According to r2SCAN+rVV10, BaSnSb2(301) surface (Pnma) has a specific surface energy of 0.4 J/m^2.
According to r2SCAN, the (100) surface of FeCrTeO6 (P-421m) has a specific surface energy of 1.4 J/m^2.
At the r2SCAN level, CaMn2Bi2(10-10) surface (P-3m1) shows a specific surface energy of 0.7 J/m^2.
At the r2SCAN level, Ho2MgTiO6(11-3) surface (P21/c) shows a specific surface energy of 1.5 J/m^2.